Simulation summary

| Crystal | Symmetry | Case | Method | Remark | Average rate of phonon scattering by defects at 2 THz [ns⁻¹] | Average rate of phonon scattering by defects at 3 THz [ns⁻¹] | Average rate of phonon scattering by defects at 4 THz [ns⁻¹] | Average rate of phonon scattering by defects at 6 THz [ns⁻¹] | Average rate of phonon scattering by defects at 8 THz [ns⁻¹] | Average rate of phonon scattering by defects at 12 THz [ns⁻¹] |
|---|---|---|---|---|---|---|---|---|---|---|
| α-Al2O3 | R-3c | interstitial Fe, charge +1, 3 unpaired electrons, no free-carrier scattering, 1e20 defects/cm³ | PBEsol (partly with r2SCAN force constants) + T-matrix and Boltzmann transport | the same calculation in r2SCAN missed its lab check on dopants that give free carriers; the defect's scattering is probably a little low; leaves out scattering by the defect's spin or reorientation; sensitive to a small gap between the defect's levels | 3.0 | 21 | 190 | 160 | 140 | 160 |